Formula, Symmetry, System, Functional, Remark, Result
Si–Ge bond cleavage in SiH2(GeH3)-GeH3 (a cluster model of SiGe) by OH⁻ in aqueous solution, -, "no further explicit solvent waters, etchant at 1 M, associative pathway", DLPNO-CCSD(T)/CBS//B3LYP-D4 plus ωB97M-V/SMD solvation, "this method missed its lab check; with so few waters the separated reactants lie too high, so the etchant seems too reactive", G(product complex) − G(separated reactants) at 25 °C -76.8 kJ/mol
Ge-I, -, "defect pair of B at a substitutional site and Li at an interstitial site, at the measured lattice, charge 0, C3v symmetry, local vibrational mode: the 2nd highest of 4, 2-fold degenerate", r²SCAN, may depend on the cell's size and k-points, isotopic shift Δν in the harmonic approximation (¹⁰B relative to ¹¹B at the B atom of the defect) 22.1 cm-1
amorphous phase of In-Ga-Zn-O with 10:1:1 cation stoichiometry, -, "O atom (bonded to 4 In; 3.52 Å from the defect) at interstitial H (charge +1; as a hydroxyl; nearest metals Ga at 2.4 Å, In at 2.6 Å, In at 2.8 Å, In at 2.9 Å and Zn at 3.2 Å)", LAK on r2SCAN geometries, such values missed their lab check; a learned potential made the glass; includes a lasting rearrangement of the glass, ¹⁷O quadrupolar coupling constant C_Q 3.32 MHz
first-order saddle point on the gas-phase protolysis pathway from SiH(CH3)2(NH2) + NH3 to SiH(CH3)(NH2)2 + CH4, -, along the singlet reaction coordinate, ωB97X-D3(BJ), -, incipient H–C bond distance 1.57 Å; H–C Mayer bond order (forming bond) 0.37
wurtzite GaN, P63mc, "defect pair of a Fe substitutional on Ga and F at an interstitial site, charge -1, spin 5/2, about Cs symmetry, nucleus: Ga with 4 N at 1.91 to 1.95 Å, 3.2 Å from the atom with the most spin, mean of 2 alike", HSE, -, ⁶⁹Ga nuclear quadrupole coupling eQV_zz/h -7.82 MHz; EFG asymmetry parameter η 0.22; net unpaired spin inside the atomic Voronoi polyhedron 0.007 electrons; spin-up minus spin-down s occupation in the atom's PAW sphere 0.001 electrons; p contribution to the site's PAW-sphere spin magnetisation 0.003 electrons; d contribution to the site's PAW-sphere spin magnetisation 0.003 electrons
adsorbate-free Ru(0001), -, "band of the C-C stretch of CH3 bonded to C (2 modes per cell) at the reacting site after the step ZnEt* → Zn* + Et* (earlier: ZnEt2 dissociates at its bond to Et), slab model with a cell area of 1.0 nm²", GGA-PBEsol, the product may have lower forms, average interatomic distance in the bonds that stretch 1.534 Å
Zn2SnO4 (P4122) with W on 12.5% of the Sn sites (1.5×10²¹ cm⁻³), -, "periodic array of neutral dopants, at the undoped r2SCAN lattice, no spin-orbit coupling", LAK on r2SCAN geometries, "not checked against measurements; dopant states pin the Fermi level, so the carrier count is an estimate", "root-mean-square matrix element for electron scattering by dopants, multiplied by the cell volume, at wavevector transfer 0.81 Å⁻¹ and 1.69 eV from the band edge 44 eV Å³"
hydroxyl-terminated α-Al2O3(0001) at a bridging OH coverage of 15.3 nm⁻², -, "Al atom (in C2H6AlO; bonded to O and C, and to 2 O of the surface) of the adsorbed product of the step O-AlMe2* + H2O2 → O-AlMe(OMe)* + H2O (earlier: AlMe3 monomer binds at O-H and loses Me as CH4), 0.73 nm⁻² coverage", HSE06 ΔSCF on r2SCAN+rVV10 geometries, "its lab check passed, but had no case like this; the product may have lower forms", Al 2p3/2 core-level shift with respect to the substrate line 0.02 eV